Calculations on an N atom (in C9H24HfN3; bonded to 2 C and Hf) of the adsorbed product of the step O-H* + Hf(NEtMe)4 → O-Hf(NEtMe)3* + HNEtMe on chlorinated α-Al2O3(0001) surface with 5.1 nm⁻² terminal Cl and 5.1 nm⁻² bridging OH (coverage 0.73 per nm²) with HSE06 ΔSCF on r2SCAN+rVV10 geometries (remark: its lab check passed, but had no case like this; the product may have lower forms) yield a core-level N 1s binding energy (from the vacuum level of the adsorbate-free surface, calibrated to one measured line) of 404.87 eV.
With DFT (r2SCAN), we obtain for a Zn atom (bonded to 4 O; 2.12 Å from the defect) at an O vacancy (charge +2; the missing O was bonded to 2 Ga and 2 Zn; nearest metals Ga at 1.7 Å, Zn at 2.1 Å, Ga at 2.5 Å, Zn at 2.7 Å and Ga at 3.1 Å) in amorphous InGaZnO4 of low density (4.75 g/cm³) (remark: not checked against measurements; a learned potential made the glass; includes a lasting rearrangement of the glass; without the cell's charged background, about 0.2 eV higher per unit of positive charge; with the core hole its sign may differ) an initial-state Zn 1s binding-energy shift (relative to its element's mean in the defect-free film) of -0.20 eV and an initial-state Zn 1s binding-energy shift (relative to the same atom without the defect) of -0.27 eV.
With r2SCAN+rVV10, we obtain for wurtzite ZnO with La on 8.33% of the cation sites and compensating vacancies on 4.17% of the cation sites (stress-free, one quasi-random Zn42La4O48 cell, lowest unconstrained path found for polarization reversal in 48 formula units) a volume per cation site (at the transition state) of 24.55 Å³, a c/a ratio (at the transition state) of 1.600 and a computed band gap (at the transition state) of 1.45 eV.
Calculations on solid Nd(iPr-guan)3 (molecular crystal, space group C2/c, 4 formula units per primitive cell) with r2SCAN-D4//rev-vdW-DF2 (remark: the same calculation in rev-vdW-DF2 missed its lab check on differences between like compounds) yield a static sublimation energy (no vibrations) of 133.1 kJ/mol, a sublimation enthalpy at 298 K (estimated as the static energy minus 2RT) of 128.1 kJ/mol and a D4 dispersion part of the static sublimation energy of 102.1 kJ/mol.
With RPBE on rescaled r2SCAN geometries, we obtain for a self-supporting film (orientation (100), thickness 1.32 nm) of TaN (space group No. 225) (6 atomic layers, 300 K, current along [011]) (remark: not checked against measurements) a ballistic conductance per width (Fermi level shifted by -0.2 eV) of 21.5 G₀/nm, a ballistic conductance per width (Fermi level shifted by -0.1 eV) of 21.3 G₀/nm, a ballistic conductance per width (Fermi level shifted by +0.1 eV) of 20.4 G₀/nm and a ballistic conductance per width (Fermi level shifted by +0.2 eV) of 20.2 G₀/nm.
With DD-r2SCAN, we obtain for Ga-site Ta (TaGa) in CuAu-I ordered In0.5Ga0.5As (space group No. 115) (an ordered alloy, in its lowest form at each charge) (remark: not checked against measurements) a lowest principal value of the elastic dipole (positive if it expands the crystal) (charge +2, Fermi level at the valence band top) of 0.8 eV, a middle principal value of the elastic dipole (positive if it expands the crystal) (charge +2, Fermi level at the valence band top) of 6.9 eV and a highest principal value of the elastic dipole (positive if it expands the crystal) (charge +2, Fermi level at the valence band top) of 6.9 eV.
Calculations on Pt (space group No. 225) (in shear on (110) along [1-10], other stresses relaxed) with DFT (r2SCAN) (remark: a lower, probably false magnetic state was set aside) yield a lowest phonon frequency (over a small supercell's wavevectors without the translations, negative if imaginary, at 3.5% shear strain) of 1.98 THz.
Calculations on an O atom (bonded to 4 Zn; 3.11 Å from the defect) at an O vacancy holding one H (charge +1; as H on metal; the missing O was bonded to 1 In and 3 Zn; nearest metals Zn at 2.0 Å, Zn at 2.2 Å, In at 2.6 Å, Zn at 2.7 Å and Zn at 3.2 Å) in amorphous InZnO_x (In/Zn = 1/5) with HSE06 on r2SCAN geometries (remark: such values missed their lab check; a learned potential made the glass) yield a quadrupole coupling C_Q of ¹⁷O of -2.67 MHz.
Calculations on the ligand transfer F* + AlCl(CH3)2 → Cl* + AlF(CH3)2, which hands Cl to a top Hf atom (originally bonded to 5 F and 3 O) on fluorine-terminated m-HfO2(-111) with a F surface density of 18.3 nm⁻² (1.31 nm² cell) with ωB97M-V//r2SCAN+rVV10 (remark: not checked against measurements; the starting site has a lower form; the surface is metastable, as it has a lower form) yield an energy of the most strongly bound state found (relative to the separated reactants) of -1.76 eV.
Calculations on gaseous B(OiPr)3 (name: triisopropoxyborane) with binary-encounter-Bethe (BEB) theory on G0W0 levels//ωB97X-D3(BJ) (remark: not checked against measurements) yield an electron-impact ionization rate coefficient (Maxwellian electrons, kT = 2 eV) of 4.5e-16 m³/s, an electron-impact ionization rate coefficient (Maxwellian electrons, kT = 3 eV) of 4.6e-15 m³/s, an electron-impact ionization rate coefficient (Maxwellian electrons, kT = 5 eV) of 3.5e-14 m³/s and an electron-impact ionization rate coefficient (Maxwellian electrons, kT = 10 eV) of 2.1e-13 m³/s.
Calculations on an O atom (neighbours Zn at 1.89 Å (which has 4 O), In at 2.06 Å (6 O), In at 2.09 Å (6 O)) in amorphous InZnO_x (In/Zn = 1/2) (defect-free, quenched sample 5, 1 eV broadening, energy scale calibrated to ZnO's measured peak) with r2SCAN with half a core hole (remark: such values missed their lab check; a learned potential made the glass) yield an onset of the O K-edge absorption (where the cross-section reaches 0.25 Mb) of 531.22 eV, a centroid of the O K-edge absorption (over 528 to 548 eV) of 538.89 eV, a peak energy of the O K-edge absorption (1st of 3 peaks) of 532.9 eV, a peak energy of the O K-edge absorption (2nd of 3 peaks) of 539.1 eV and a peak energy of the O K-edge absorption (3rd of 3 peaks) of 545.3 eV.
Calculations on gaseous V(NH2)4 (name: tetraamidovanadium) with binary-encounter-Bethe (BEB) theory on G0W0 levels//ωB97X-D3(BJ) (remark: not checked against measurements) yield a total electron-impact ionization cross section at 8 eV of 0.00247 Å², a total electron-impact ionization cross section at 10 eV of 0.378 Å², a total electron-impact ionization cross section at 12 eV of 1.44 Å², a total electron-impact ionization cross section at 15 eV of 3.40 Å², a total electron-impact ionization cross section at 20 eV of 6.89 Å² and a total electron-impact ionization cross section at 30 eV of 11.6 Å².
With DFT (r2SCAN), we obtain for Y2O3 (space group No. 206) (bixbyite-type structure, in tension along [100], other stresses relaxed) a distance between the Y-O neighbours that the load stretches most (at 0% tensile strain) of 2.285 Å, a distance between the Y-O neighbours that the load stretches most (at 1% tensile strain) of 2.290 Å, a distance between the Y-O neighbours that the load stretches most (at 2.5% tensile strain) of 2.297 Å, a distance between the Y-O neighbours that the load stretches most (at 5% tensile strain) of 2.310 Å, a distance between the Y-O neighbours that the load stretches most (at 7.5% tensile strain) of 2.325 Å and a distance between the Y-O neighbours that the load stretches most (at 10% tensile strain) of 2.341 Å.
With RPBE//rev-vdW-DF2, we obtain for the reaction NiCl2* → NiCl* + Cl* on Ni/Si-terminated NiSi(111) precovered with 5.2 CH3 per nm² (1.16 nm² cell) (remark: the layer rearranges into a higher form than its reference, and a lower one may exist; it may split as it lands; the barrier may be too high, as the path starts above the reactants' lowest state) an activation barrier from the adsorbed reactant of 0.48 eV.
With r2SCAN-D4//ωB97X-D3(BJ), we obtain for the reactant complex of the gas-phase protolysis TiF4 + CH3CH2OH → Ti(CH3CH2O)F3 + HF (singlet) (remark: not checked against measurements) an enthalpy at 298 K relative to the separated reactants of -63.0 kJ/mol.
With hybrid DFT (HSE06), we obtain for Zr-site Sr (SrZr) in ordered Hf0.5Zr0.5O2 (space group No. 65) a distance from the Sr atom to its nearest neighbour, O (charge +1) of 2.24 Å, a displacement of the Sr atom from the lattice site (charge +1) of 0.45 Å, a distance from the Sr atom to its nearest neighbour, O (charge -2) of 2.30 Å and a displacement of the Sr atom from the lattice site (charge -2) of 0.00 Å.